H-terminated Ge(001)-(2×1) except at the reaction site, reaction GeH3* + H* → GeH2* + H2(g) (elimination from an adsorbed fragment; the group's H leaves with the other site's H) at the two atoms of one dimer (Ge-GeH3 and Ge-H), periodic surface cell, 2.56 nm² by rev-vdW-DF2//r2SCAN+rVV10 (remark: not checked against measurements; the path's product lies well above the lowest) => reaction energy (to the separated products) 1.34 eV, reaction energy (to the adsorbed products, before desorption) 1.30 eV, desorption energy of the gaseous product 0.04 eV
hydroxylated m-HfO2(-111), OH_t = 2.3 nm⁻² and OH_br = 2.3 nm⁻² (t = terminal, br = bridging), reaction O-H* + MoOCl4 → O-MoOCl3* + HCl (first ligand exchange), periodic surface cell, 1.31 nm² by RPBE//r2SCAN+rVV10 (remark: r2SCAN+rVV10 missed its lab check on barriers; a lower path may exist) => activation barrier (from the adsorbed state) 0.62 eV, transition-state energy (relative to the separated reactants) 0.63 eV, reverse barrier (from the adsorbed products) 0.59 eV
amorphous 3:1:1 indium-gallium-zinc oxide, In atom (bonded to 5 O at 2.09 to 2.36 Å), defect-free quenched configuration #4 by r2SCAN (remark: such values missed their lab check, which had only other elements; a learned potential made the glass) => quadrupole coupling C_Q of ¹¹⁵In 124 MHz, field-gradient asymmetry η 0.62
H2O on clean Co(0001), molecular adsorption, coverage 1.19 nm⁻² by r2SCAN+rVV10 (remark: this method missed its lab check) => adsorption energy (negative if bound) -0.55 eV
gaseous CF3CN, name: trifluoroacetonitrile by r2SCAN-D4//ωB97X-D3(BJ) (remark: this method's mean absolute error is over its lab check's limit) => vertical ionization energy 13.72 eV, adiabatic electron affinity 0.26 eV
non-crystalline In-Zn oxide of metal composition In:Zn = 1:3, In atom (bonded to 5 O; 2.68 Å from the defect) at interstitial H (charge +1; as a hydroxyl; nearest metals Zn at 2.2 Å, Zn at 2.3 Å, In at 2.7 Å, In at 2.8 Å and Zn at 2.9 Å) by HSE06 on r2SCAN geometries (remark: such values missed their lab check, which had only other elements; a learned potential made the glass) => quadrupole coupling C_Q of ¹¹⁵In 329 MHz
the reaction Mo(N(CH3)2)* → Mo* + N(CH3)2* on Mo(110) by harmonic transition-state theory on optB88-vdW//rev-vdW-DF2 (remark: the same calculation in rev-vdW-DF2 missed its lab check on barriers) => log10 of the forward rate constant in s⁻¹ (200 °C) 7.9, log10 of the forward rate constant in s⁻¹ (300 °C) 8.7, log10 of the forward rate constant in s⁻¹ (400 °C) 9.3, log10 of the backward rate constant in s⁻¹ (300 °C, per site at unit coverages) 7.4
CH3NHCH/Ir(111) by rev-vdW-DF2 (remark: this method missed its lab check) => formation energy (against CH4(g), NH3(g) and H2(g)) 0.89 eV
Hf(NMe2)4 adsorbed on bare amorphous InGaZnO4, molecular adsorption, coverage 0.86 nm⁻² by HSE06-D3//r2SCAN+rVV10 (remark: not checked against measurements; partly dissociated, with a bond stretched by over 18%; one small patch, and a learned potential made the glass) => adsorption energy (negative if bound) -4.24 eV
amorphous 2:1:2 indium-gallium-zinc oxide, O atom (bonded to 1 In, 1 Ga and 2 Zn; 3.65 Å from the defect) at interstitial H (charge -1; as a hydroxyl; nearest metals Ga at 2.5 Å, Ga at 2.6 Å, Zn at 2.7 Å, Zn at 2.7 Å and Zn at 3.0 Å) by LAK on r2SCAN geometries (remark: such values missed their lab check; a learned potential made the glass; it may ionize in a larger cell; metals trap two of the electrons, and in HSE06 such forms are almost never as stable as charge +1; includes a lasting rearrangement of the glass) => quadrupole coupling C_Q of ¹⁷O 3.59 MHz
H2 adsorbed on the Co/Si termination of CoSi2(110) by r2SCAN+rVV10//rev-vdW-DF2 (remark: the same calculation in rev-vdW-DF2 missed its lab check on binding energies) => harmonic free energy of adsorption at 10 Pa (200 °C) 0.48 eV, harmonic free energy of adsorption at 10 Pa (300 °C) 0.68 eV, harmonic free energy of adsorption at 10 Pa (400 °C) 0.88 eV
substitutional Fe–Se vacancy complex, with Fe at the W site, in freestanding monolayer 2H-WSe2 by rev-vdW-DF2 => most stable charge with Fermi level in mid gap 0.00 e
gas-phase abstraction reaction of Br atoms with SiH2(CH3)2 to give SiH(CH3)2 and HBr by CCSD(T)//ωB97X-D3(BJ) => reaction enthalpy at 298 K 26.5 kJ/mol
a free-standing (110) film of 4 cation layers cut from tetragonal (P42/nmc) ZrO2, indexed on a 3.6 × 3.6 × 5.2 Å cell, in-plane lattice relaxed, with areas as cut, bare, held to its symmetry by HSE06 on r2SCAN+rVV10 geometries (remark: not checked against measurements) => energy of the crystal that it was cut from relative to the bulk monoclinic (P21/c) phase 95.3 meV per cation
Al substituting for Si at the coincidence interface of C54 TiSi2(001) with Ru(0001), solute coverage of one atom per 0.79 nm², 1 surface cells matched to 3, twisted by 29.9°, Ru under 2% and 1.4% strain, shortest axis taken as a and longest as c by r2SCAN (remark: this method missed its lab check; an idealized interface, with no sites tried inside the Ru; the conductor would break within itself first) => Rice-Wang change in the work of separation per solute atom (negative if embrittling) (solute on the Ru fracture surface) -0.21 eV, change in the work of separation per area (solute on the Ru fracture surface) -0.04 J/m²
gold (Au) in Fm-3m, No. 225 by r2SCAN => bulk modulus (uniform strain with no internal relaxation) 154 GPa
Ni2Ga in P63/mmc, r2SCAN structure by HSE06 (remark: the lattice has imaginary phonons at 295 K in one or more functionals) => mean Fermi velocity 7.08 ×10⁵ m/s
low quartz (silicon(IV) oxide), nitrogen at the oxygen position next to tin at the silicon position, charge 0, spin 1/2, about C1 symmetry, nucleus: Sn with 3 O at 1.91 to 1.92 Å and 1 N at 1.99 Å, part of the defect, 1.99 Å from the atom with the most spin by DD-PBE0 on HSE06 geometries (remark: the isotropic part lacks core polarization) => isotropic ¹¹⁹Sn hyperfine coupling a 538 MHz, axial ¹¹⁹Sn hyperfine coupling b (A∥ = a + 2b) -14.7 MHz
CCC adsorbed on the Al/Rh termination of RhAl(110) by rev-vdW-DF2 (remark: this method missed its lab check) => formation energy (against CH4(g) and H2(g)) 6.50 eV
S_i at the asymmetric 70° GB (10 -6 -4 1)/(8 -6 -2 -9), hcp Ru, stability rank 11 (of 76 sites, from the most stable down) by ML interatomic potential, 0.99 solute atoms per nm² of area by PBEsol (remark: not checked against measurements) => segregation energy from its most stable site in bulk Ru (negative if bound) -2.56 eV
NH2/NH-terminated amorphous Si3N4 (4.3 NH2/nm², 4.3 NH/nm²), RuO4 adsorbed on a full inhibitor layer of hexafluoroacetylacetone (enol) (bound by Hhfac + NH2* → C5HO2F6* + NH3; 1.7 per nm²), less one molecule per cell,, simulation cell cross-section 1.16 nm² by optB88-vdW//r2SCAN+rVV10 (remark: not checked against measurements; one patch of a glass that a learned potential made; the slab has a lower form) => molecular adsorption energy (negative if bound) -0.86 eV
t-Hf0.5Zr0.5O2:Be (P42/nmc) with 6.25% Be on the cation sublattice and 3.12% charge-compensating V_O on the O sublattice, stress-free, Hf15Zr15Be2O62 SQS supercell, one configuration by r2SCAN+rVV10 => density 7.964 g/cm³, effective polar phonon frequency 228 cm-1
Sr1 Zn2 in Imma, No. 74, r2SCAN-relaxed structure, a < c < b by r2SCAN with spin–orbit coupling => ballistic conductance per area (across the (111) plane) 0.373 ×10¹⁵ S/m²
otherwise H-terminated Si(110), reaction GeH3SiH3(g) → GeH2SiH3* + H* (dissociative adsorption) at two bonded surface atoms (bare Si and bare Si), slab area 1.25 nm² per cell by transition-state theory on RPBE//r2SCAN+rVV10 (remark: r2SCAN+rVV10 missed its lab check on barriers) => log10 of the rate of crossing the barrier in s⁻¹ (from the gas at 1 Torr, per free site, 400 °C) -2.7, log10 of the rate of crossing the barrier in s⁻¹ (from the gas at 1 Torr, per free site, 600 °C) -1.7, log10 of the rate of crossing the barrier in s⁻¹ (from the gas at 1 Torr, per free site, 800 °C) -1.1, log10 of the rate of crossing the barrier in s⁻¹ (from the gas at 1 Torr, per free site, 1000 °C) -0.6